Computed values

Compound & Symmetry & Case & Functional & Remark & Result \\
\hline
amorphous In-Ga-Zn oxide (In:Ga:Zn = 2:1:1) & - & In atom (neighbours O at 2.08, 2.13, 2.32, 2.37 and 2.49 Å; H at 1.77 Å; nearest metal In at 3.27 Å; 1.77 Å from the defect) at an O vacancy with one H 2.6 Å away (charge -1; as H on metal; the missing O was bonded to 3 In; the metals nearest to the vacant site are In at 1.7 Å, In at 1.8 Å, In at 2.3 Å, In at 3.1 Å and Ga at 3.4 Å) & HSE06 on r²SCAN geometries & such values missed their lab check, which had only other elements; a learned potential made the glass; it may ionize in a larger cell; metals trap two of the electrons, and in HSE06 such forms are almost never as stable as charge +1 & quadrupole coupling C_Q of ¹¹⁵In -379 MHz; field-gradient asymmetry η 0.58 \\
Al/Cu-terminated θ-CuAl2(101) slab with adsorbed Al(CH3) & - & 1.41 nm² cell & rev-vdW-DF2 & not checked against measurements & mean formation energy per adsorbate (10.7 per nm², against Al(s), CH4(g) and H2(g)) 0.46 eV \\
diamond cubic Si & Fd-3m & S_Si-Ge_Si associate, charge +1, spin 1/2, about C3v symmetry, nucleus: Si with 4 Si at 2.35 to 2.36 Å, 7.97 Å from the atom with the most spin, mean of 3 alike & HSE & the isotropic part lacks core polarization & principal ²⁹Si hyperfine value (smallest in size) -10.5 MHz; principal ²⁹Si hyperfine value (middle in size) -10.9 MHz; principal ²⁹Si hyperfine value (largest in size) -12.2 MHz \\
InGaZnO4 (amorphous, 6.9 surface OH per nm²) & - & F atom (in a molecule with no bond to the surface; bonded to H; accepting 2 H bonds from O, donating an H bond to O) of intact adsorbed HF, coverage 0.86 per nm² & PBEsol ΔSCF on r²SCAN+rVV10 geometries & its lab check passed, but had no case like this; one small patch, and a learned potential made the glass; the surface is metastable, as it has a lower form; at best metastable, as a reacted form is lower; a bond of the surface opens & core-level F 1s binding energy (from the vacuum level of the adsorbate-free surface, calibrated to one measured line) 689.43 eV \\
additional B adatom on Ir(111) already carrying 21.3 B atoms/nm² & - & 1.03 nm² cell & rev-vdW-DF2 & this method missed its lab check on clean surfaces; the search may have missed a lower arrangement of the layer & formation energy (against BH3(g) and H2(g)) -1.06 eV; change in adsorption energy from the clean surface (positive if weaker) 0.42 eV \\
SiO2/4H-SiC(1-100) interface & - & interstitial C (charge +2; 0.9 Å into the 4H-SiC from the interface; nearest its centre are C at 0.0 Å, C at 1.5 Å and C at 1.5 Å) in a stack & PBEsol on HSE06 geometries & atoms' shifts narrowly missed their lab check; one small model of the interface; includes a wider rearrangement of the stack; atoms move off their sites & initial-state Si 2p binding-energy shift caused by the defect (one atom 2.9 Å from the defect's centre) 0.84 eV; initial-state Si 2p binding-energy shift caused by the defect (one atom 3.0 Å from the defect's centre, the 3rd highest in value of 3 sorts there) 0.95 eV; initial-state Si 2p binding-energy shift caused by the defect (one atom 3.0 Å from the defect's centre, the 2nd highest in value of 3 sorts there) 1.22 eV; initial-state Si 2p binding-energy shift caused by the defect (one atom 3.0 Å from the defect's centre, the highest in value of 3 sorts there) 1.50 eV; initial-state C 1s binding-energy shift caused by the defect (one atom 3.0 Å from the defect's centre) 0.78 eV; initial-state Si 2p binding-energy shift caused by the defect (one atom 3.1 Å from the defect's centre, the lower in value of 2 sorts there) 1.23 eV \\
monoclinic ZrO2 & - & La_Zr-Ga_Zr associate, charge -2, atom: O with 1 Ga at 1.89 Å, 1 Zr at 2.06 Å and 1 La at 2.30 Å, 1.9 Å from the defect & r²SCAN ΔSCF & such values missed their lab check & core-level O 1s binding-energy shift (relative to the same site in the perfect crystal) -0.78 eV; core-level O 1s binding-energy shift (relative to the mean over O's sites in the perfect crystal) -1.00 eV; initial-state part of the O 1s shift (relative to the same site in the perfect crystal) -0.81 eV; final-state (screening) part of the O 1s shift (relative to the same site in the perfect crystal) 0.03 eV \\
fourth intermediate in the aqueous cleavage of the Si-N bond of SiF2-NH in the ring SiF2NH(SiH2NH)3 (a cluster model of silicon nitride) by HF2⁻ & - & 3 further explicit waters, etchant at 1 mol/L, associative path; at this point: adduct & ωB97M-V/SMD//B3LYP-D4 & - & Si-N Wiberg bond order (bond to the leaving group) 0.44; intrinsic atomic orbital charge on the central Si 1.88 e; intrinsic atomic orbital charge on the leaving N -0.95 e; Si-O Wiberg bond order (new bond) 0.44 \\
SiH4 adsorbed on the Si-precovered (13.7 nm⁻²), Co/Si-terminated (100) surface of CoSi & - & 1.17 nm² cell & rev-vdW-DF2 & this method missed its lab check on clean surfaces; it may split as it lands; it binds differently on the clean surface & change in adsorption energy from the clean surface (positive if weaker) 0.80 eV \\
monoclinic HfO2 & P21/c & Sc on Hf's site next to interstitial H, charge +1, spin 1/2, about C1 symmetry, nucleus: Hf with 7 O at 2.02 to 2.26 Å, 2.15 Å from the atom with the most spin & DD-PBE0 on HSE06 geometries & - & net spin on the atom (in its Voronoi cell) -0.013 electrons \\
periclase (MgO) & - & Cr_Mg, charge +1, spin 3/2, about Oh symmetry, nucleus: O with 1 Cr at 2.02 Å and 5 Mg at 2.12 to 2.21 Å, 2.02 Å from the atom with the most spin, mean of 6 alike & HSE & - & net p spin on the atom (in its PAW sphere) 0.004 electrons \\
V segregant at the Σ11 (113)[1-10] STGB in fcc Cu & - & one solute atom per 0.85 nm² & r²SCAN & not checked against measurements & free-surface segregation energy from a substitutional site in bulk Cu (negative if bound) (solute at its most stable site on either fracture surface) -0.09 eV \\